Computed values

formula & symmetry & system & method & remark & E_form [eV atom⁻¹] & expt. \\
\hline
AuCuFe2Bi2 & P-4m2 & - & DFT-PBE & - & 0.31 & - \\
alpha-gallium oxide & R-3c & - & PBE+D3 & doubtful: it includes the strain energy of another functional's geometry & -1.85 & Ga2O3 (C2/m): formation enthalpy = -1080 kJ/mol (298 K) \\
K4Bi2O5 & Amm2 & - & SCAN & doubtful: it includes the strain energy of another functional's geometry & -1.37 & - \\
Ni6Al2In7 & R3 & - & DFT-PBE & - & -0.22 & - \\
In3N2As & Imm2 & - & PET-OMAD-S (machine-learned potential) & - & 0.04 & - \\
MgGeO3 & R32 & - & DFT-PBEsol & doubtful: it includes the strain energy of another functional's geometry & -2.17 & MgGeO3 (phase not stated): formation enthalpy = -2.5046 eV/atom (298 K) \\
GeHfN2O & Cm & - & DFT-PBEsol & - & -1.39 & - \\
Tl2FeGeTe4 & I-42m & - & SevenNet-l3i5 (machine-learned potential) & - & -0.17 & - \\
Li3Cu & Pm-3m & - & DFT-PBE & - & 0.01 & - \\
Ba2InBi & Amm2 & - & revPBE & doubtful: it includes the strain energy of another functional's geometry & -0.65 & - \\
MnFeNi2 & Pmmm & - & WC & doubtful: it includes the strain energy of another functional's geometry & 0.20 & - \\
RuCuAl4 & I422 & - & DFT (LDA) & doubtful: it includes the strain energy of another functional's geometry & -0.32 & - \\
Ga2TeSe & R3m & sheet, 1 layer & DFT (LDA) & - & -0.39 & - \\
Al3PN2 & Cmc21 & - & PBE+D3(BJ) & doubtful: it includes the strain energy of another functional's geometry & -1.08 & - \\
NbCoTe2 & P21/c & - & DFT-r2SCAN & doubtful: it includes the strain energy of another functional's geometry & -0.34 & - \\
La2GaAl2As & Imm2 & - & MACE-MPA-0 (machine-learned potential) & - & -0.75 & - \\
Pt2Ni3 & C2/m & - & PET-OMat-S (machine-learned potential) & - & -0.08 & - \\
AgAuRe2O8 & I-4 & - & DFT (LDA) & doubtful: it includes the strain energy of another functional's geometry & -1.38 & - \\
ordered Mg0.5Zn0.5O & P4/mmm & - & MACE-MPA-0 (machine-learned potential) & - & -2.14 & - \\
AuZn & P63/mmc & - & rev-vdW-DF2 & doubtful: it includes the strain energy of another functional's geometry & -0.14 & AuZn (Pm-3m): formation enthalpy = -46.1 kJ/mol, or -0.239 eV/atom (298 K) \\
3R-niobium disulfide & - & - & optB88-vdW & - & -1.31 & NbS2 (phase not stated): formation enthalpy = -356 kJ/mol (298.15 K) \\
Ag2As2S3Se3 & Cm & - & DFT-PBE & - & 0.01 & - \\
Be2BrCl3 & Cm & - & rev-vdW-DF2 & - & -1.49 & - \\
CaZn2Sb2 & P-3m1 & - & DFT-PBE & - & -0.45 & - \\